Crystal, Symmetry, Case, Theory, Result
WMo2AlN4, Cm, "(010)-oriented surface, thickness t = 6.2 Å", GGA-PBE, ionisation energy 4.23 eV
CoNiB2, Amm2, "(110)-oriented surface, thickness t = 6.2 Å", GGA-PBEsol, work function 5.44 eV
cadmium chloride, R-3m, "2D sheet, number of layers: 1", r²SCAN, CBM depth below vacuum 3.69 eV
ThAl2, P6/mmm, "(11-20) surface, 8.8 Å film", GGA-PBEsol, computed E_gap 0.00 eV